DFT results

According to DFT (r2SCAN), LiF2H in #166 has a cell length a of 2.939 Å and a c of 13.11 Å. In experiments on it, a = 3.003, c = 13.186 Å (CsCl2I type).
According to optB86b-vdW+U, VCl3 in P-31m has a largest single-site spin moment (m_max) of 1.928 μB.